InGaP2 in Pmn21 | PET-OMAD-S (machine-learned potential) | volume: 22.7 A^3/atom